First-principles data

crystal & case & method & remark & initial-state ΔBE(Zn 1s) vs. the Zn mean in the defect-free film [eV] & initial-state ΔBE(Zn 1s) vs. the same atom without the defect [eV] \\
\hline
amorphous InGaZnO4 (cooled at 3 K/ps) & Zn atom (neighbours O at 1.82, 1.91 and 1.98 Å; nearest metal Ga at 2.78 Å; 2.32 Å from the defect) at an O vacancy (charge +2; the missing O was bonded to 1 In, 1 Ga and 1 Zn; nearest metals Ga at 2.2 Å, In at 2.3 Å, Zn at 2.3 Å, Zn at 2.7 Å and Zn at 3.2 Å) & r2SCAN & not checked against measurements; a learned potential made the glass; without the cell's charged background, about 0.2 eV higher per unit of positive charge; with the core hole its sign may differ & 0.90 & 0.84 \\